Compound, Symmetry, Method, Absorption of a small sphere in water (400 to 700 nm) [μm²/μm³], Absorption of a small sphere in water (700 to 1350 nm) [μm²/μm³]
SrAg6Al2, P4/mmm, DFT (r2SCAN), 28, 3.3
La4Te2S3, Cmce, r2SCAN+rVV10, 6.0, 12
CaMgAl, Imma, DFT (r2SCAN), 23, 4.5
Cu6AuZn, P-6m2, DFT (r2SCAN), 23, 2.5